{"formula": "gaseous GaEtCl2⁺", "case": "doublet, cation of: dichloro(ethyl)gallium", "xc": "ωB97X-D3(BJ)", "zero point energy (ZPE) [eV]": 1.786}
{"formula": "4H-SiC", "sg": "P63mc", "case": "Cl on C's site next to interstitial F, in its lowest form at each charge", "xc": "DD-r2SCAN", "remark": "not checked against measurements", "min eig(P_ij), elastic dipole tensor, q = +1, E_F − E_VBM = 0 (positive for expansion) [eV]": 23.2, "middle eigenvalue of the elastic dipole tensor, charge state +1, E_F at the valence band maximum (positive for lattice expansion) [eV]": 27.7, "maximum principal elastic dipole, charge +1, E_F − E_VBM = 0 (positive for expansion) [eV]": 32.9}